Simulation summary

- Al2Au in Fm-3m, #225, 0.2 at.% excess Au: r2SCAN + dilute-defect thermodynamics (remark: this method missed its lab check on diffusion in compounds; a lower path may exist) total effective activation energy for diffusion by vacancy pairs (divacancies) at 300 °C, formation plus migration 5.15 eV
- Ti5Si3 in P63/mcm, #193, 0.2 at.% excess Ti: r2SCAN + dilute-defect thermodynamics (remark: this method missed its lab check on diffusion in compounds; uses lower magnetic states in which it wasn't relaxed) Q_eff for basal-plane diffusion via divacancies at 300 °C, E_f + Em 5.96 eV